* a-In–Ga–Zn–O with cation ratio In:Ga:Zn = 3:1:2, O atom (neighbours Ga at 1.89 Å (which has 5 O), In at 2.14 Å (6 O), In at 2.21 Å (6 O), In at 2.37 Å (5 O)), defect-free, melt-quenched sample 7: r²SCAN ΔSCF (remark: not checked against measurements; a learned potential made the glass) core-level O 1s binding-energy shift (relative to its element's mean in the defect-free film) -0.22 eV
* one Mn atom filling a monovacancy 2.5 Å beneath the Cu(110) surface: BEEF-vdW on rescaled rev-vdW-DF2 geometries (remark: the same calculation in rev-vdW-DF2 missed its lab check on pure metals) substitution energy (Mn taken from a free Mn atom, Cu returned to solid Cu) -3.02 eV, segregation energy (from the like site 3.7 Å deep, negative if this site is favored) -0.09 eV
* AlCl3 adsorbed on α-quartz SiO2(10-10) with 7.6 vicinal silanols per nm², not dissociated, surface concentration 0.76E14 cm-2: ωB97M-V//r²SCAN+rVV10 (remark: the same calculation in r2SCAN+rVV10 missed its lab check; counts from the monomer, though the vapour can be largely dimers) adsorption energy (negative if bound) -1.75 eV
* zincblende GeSi, In substitutional on Si (In(Si)), modeled as ordered, q = -1 defects at 1E20/cm³, no phonon scattering by electrons or holes: HSE06 (partly with r²SCAN force constants) + T-matrix and Boltzmann transport (remark: the same calculation in r2SCAN missed its lab check on dopants that give free carriers; the real, disordered material conducts heat much less well) reduction of the lattice thermal conductivity at 300 K 62 %, added thermal resistivity at 300 K 12 m K/kW
* Si(100)-(2×1), with one F on each dimer atom, etch step (*Si)2(*SiF)SiF + F2(g) → (*Si)2SiF2 + *SiF2 (F2 breaking the Si-Si dimer bond; biaxially strained by +2%), 1.23 nm² cell: r²SCAN+rVV10 change in the cell's outward dipole (after the step, with any gaseous product gone, from the surface before the step) -0.01 e Å
* Si dangling bond, Si_3 backbonds, near the SiO2/Si0.75Ge0.25(001) interface with Si0.75Ge0.25 pseudomorphic to Si, 0.8 Å into the Si0.75Ge0.25 from interface 2, total charge +1, reaction: Si-H → bare Si + H in a nearby bond: HSE06 (remark: one path at one site in one model; the products have a lower arrangement; this method missed its lab check) reverse barrier 0.64 eV
* indium zinc oxide (amorphous, 1 In per 3 Zn), O atom (bonded to 1 In and 3 Zn; 2.96 Å from the defect) at an O vacancy (charge +2; the missing O was bonded to 1 In and 3 Zn; nearest metals Zn at 1.7 Å, In at 2.0 Å, Zn at 2.6 Å, Zn at 3.1 Å and Zn at 3.2 Å): r2SCAN (remark: such values missed their lab check; a learned potential made the glass) quadrupole coupling C_Q of ¹⁷O 2.93 MHz, field-gradient asymmetry η 0.61
* bare GaN(10-10), C atom (bonded to 3 H and C) of intact adsorbed EtOH, coverage 1.01 per nm²: HSE06 ΔSCF on r²SCAN+rVV10 geometries (remark: not checked against measurements; at best metastable, as a reacted form is lower) core-level C 1s binding-energy shift (relative to C bonded to 3 H and C in gaseous EtOH) -0.69 eV
* monoclinic (P21/c) Hf0.5Zr0.5O2 with Al on 12.5% of the cation sites and F on 6.25% of the anion sites, stress-free, one quasi-random Hf14Zr14Al4O60F4 cell: r²SCAN+rVV10 effective coordination number of O 3.2, mean bond length of O 2.085 Å, effective coordination number of F 2.0, mean bond length of F 2.066 Å
* reaction Ru(CH2CHCH2)2(cod)(g) + 39 O3(g) → Ru(s) + 14 CO2(g) + 39 O2(g) + 11 H2O(g), cod: 1,5-cyclooctadiene: ωB97M(2) with measured sublimation enthalpies (remark: the same calculation in ωB97M-V missed its lab check) reaction enthalpy at 298 K -157.16 eV
* bare (100) surface of TiN, ordered monolayer of the carboxylic acid C5H10O2 (R-COOH → RCOO* + ½ H2, R = butyl), molecules packed at 3.74 per nm², 1 to a cell: optB88-vdW on rev-vdW-DF2 geometries (remark: not checked against measurements) reaction energy per molecule (from the uncoated surface and the gas, negative if favourable) -2.84 eV
* CH2CH adsorbed on the (131) surface of C54-phase TiSi2 with mixed Si/Ti termination (lattice parameters a < b < c): optB88-vdW//rev-vdW-DF2 (remark: the same calculation in rev-vdW-DF2 missed its lab check) formation energy (against CH4(g) and H2(g)) 1.24 eV
* surface-hydroxylated (0001) α-Al2O3 (areal density of bridging OH = 15.3 nm⁻²), intact adsorbed AlEt3, θ = 0.73 nm⁻²: r²SCAN on r²SCAN+rVV10 geometries shift of the vacuum level by the adsorbate (relative to the adsorbate-free surface) 0.77 eV
* HfO2/SiO2 (Al-doped) on Si(001), O atom (bonded to 2 Si at 1.62 to 1.63 Å with an angle of 125°; 2.5 Å into the amorphous SiO2 from the SiO2/HfO2 interface nearest the channel's upper face) in a stack: PBEsol ΔSCF on HSE06 geometries (remark: atoms' shifts narrowly missed their lab check; one small model of the interface) core-level O 1s binding-energy shift (relative to the mean line inside the amorphous SiO2 on the channel's upper face) 0.27 eV, initial-state part of the O 1s shift (relative to the mean line inside the amorphous SiO2 on the channel's upper face) 0.27 eV, final-state (screening) part of the O 1s shift (relative to the mean line inside the amorphous SiO2 on the channel's upper face) 0.00 eV
* amorphous HfO2 between TaN(001) electrodes with 4.8 more O per nm², Hf atom (bonded to 7 O at 2.02 to 2.49 Å; 2.4 Å from the defect's centre; 3.0 Å into the amorphous HfO2 from the electrode's outer plane) at an O vacancy (2.0 Å into the amorphous HfO2 from the electrode's outer plane) in a stack: r2SCAN (remark: one small model of the interface; the stack has a lower, rebuilt form; includes a wider rearrangement of the stack; atoms move off their sites; a lower structure may be missing) Bader charge of Hf (ground state) 2.72 e, gain of electrons on the atom with a core hole (in the bands within about 1 eV of the Fermi level) 0.54
* ZnInGaO4 (R3m), Ca on In's site, with the pure elements as reservoirs: rev-vdW-DF2 with HSE06 band edges (remark: not checked against measurements) formation energy with Fermi level in mid gap -1.55 eV, most stable charge with Fermi level in mid gap -1 e
* substitutional F at the O site in a-InGaZnO with In:Ga:Zn = 1:3:2, replacing O that had bonds to Ga (1.85 Å), In (2.06 and 2.12 Å) and Zn (2.47 Å), n-type limit (EF at CBM), ½F2 and ½O2 reservoirs: HSE06 (remark: a learned potential made the glass; not checked against measurements; one site in one model; the ion has left its site, so it's more like an interstitial near a neutral vacancy) formation energy (charge -1) 0.63 eV
* gaseous WO2(OMe)2, name: dimethoxodioxotungsten: binary-encounter-Bethe (BEB) theory on Hartree-Fock orbitals with an ωB97M-V threshold (remark: not checked against measurements; Hartree-Fock's electronic state may differ from DFT's) electron-impact ionization rate coefficient (Maxwellian electrons, kT = 2 eV) 1.2e-16 m³/s, electron-impact ionization rate coefficient (Maxwellian electrons, kT = 3 eV) 1.3e-15 m³/s, electron-impact ionization rate coefficient (Maxwellian electrons, kT = 5 eV) 1.1e-14 m³/s, electron-impact ionization rate coefficient (Maxwellian electrons, kT = 10 eV) 7.5e-14 m³/s
* gas-phase dissociative ionization e⁻ + SiI(OMe)3 → SiI(OMe)2 + OCH3⁺ (rearranged) + 2 e⁻: ωB97M-V//ωB97X-D3(BJ) (remark: not checked against measurements) thermochemical threshold energy at 0 K 12.29 eV
* gas-phase conversion of CuI to Cu(SiH3) via silylation by Si2H6 with release of SiH3I: r²SCAN-D4//ωB97X-D3(BJ) (remark: not checked against measurements) reaction enthalpy at 298 K 17.1 kJ/mol
* an isolated pair of neutral Li and Al atoms, lowest electronic state found, head-on collision, by centre-of-mass energy: scalar-relativistic PBE0 (remark: not checked against measurements) distance of closest approach (at 1 eV) 1.789 Å, distance of closest approach (at 3 eV) 1.524 Å, distance of closest approach (at 10 eV) 1.143 Å, distance of closest approach (at 30 eV) 0.832 Å, distance of closest approach (at 100 eV) 0.576 Å, distance of closest approach (at 300 eV) 0.3738 Å
* substitutional Ti at the Al site 4.9 Å below the Al/Sc-terminated Al3Sc(111) surface: rev-vdW-DF2 (remark: this method missed its lab check on pure metals) substitution energy (Ti taken from solid Ti, Al returned to solid Al) 0.86 eV
* gas-phase ion-pair formation e⁻ + EtSH → CH3CH2S⁺ (rearranged) + H⁻ + e⁻, parent molecule: ethanethiol: CCSD(T)//ωB97X-D3(BJ) (remark: not checked against measurements) thermochemical threshold energy at 0 K 10.17 eV
* a-In–Ga–Zn–O with cation ratio In:Ga:Zn = 1:3:6, O atom (neighbours Ga at 1.82 Å (which has 3 O), Ga at 1.85 Å (4 O), In at 2.28 Å (5 O); 3.26 Å from the defect) at an O vacancy (charge +1; the missing O was bonded to 1 Ga and 3 Zn; nearest metals Ga at 1.8 Å, Zn at 1.9 Å, Zn at 2.3 Å, Zn at 2.7 Å and Zn at 3.0 Å): LAK on r²SCAN geometries (remark: not checked against measurements; a learned potential made the glass; this form is never the stable one in HSE06) isotropic ¹⁷O hyperfine coupling -25.5 MHz, principal ¹⁷O hyperfine value (smallest in size) -17.2 MHz, principal ¹⁷O hyperfine value (middle in size) -17.3 MHz, principal ¹⁷O hyperfine value (largest in size) -42.0 MHz